Simulation summary

Formula & Symmetry & System & Method & Result \\
\hline
Ru2CoCu & P-6m2 & (11-20) surface, 3.9 Å film & LDA & density of states within about 0.2 eV of the Fermi level 1.455 states/eV per atom; spin polarisation near the Fermi level -16.99 %; largest spin moment on one atom 1.705 μB \\
SrCa$_{3}$Zn & #8 & (0 1 0) surface, 6.2 Å thin film & r²SCAN & surface energy 0.55 J/m² \\